Simulation summary

According to DFT-HSE06, Cu(C) in 3C-carborundum (relaxed off-site Cu, interstitial–vacancy-like configuration, defect charge +3) (remark: from a small supercell, whose images affect the defect strongly) has an on-site force constant of Cu (softest direction) of 9.4 eV/Å², an on-site force constant of Cu (intermediate direction) of 14.3 eV/Å² and an on-site force constant of Cu (stiffest direction) of 14.3 eV/Å². At the DFT-HSE06 level, Cu on B's site in cubic BAs (F-43m) (charge -2) shows an on-site force constant of Cu (in any direction) of 14.2 eV/Å². According to DFT-r2SCAN, Cu(Ga) in gallium monoarsenide (GaAs) (in the q = -2 charge state) has an on-site force constant of Cu (in any direction) of 6.5 eV/Å². According to DFT-HSE06, Cu(Al) in aluminium antimonide (AlSb) (in the q = -2 charge state) (remark: its small supercell probably lowers the symmetry) has an on-site force constant of Cu (in any direction) of 5.1 eV/Å².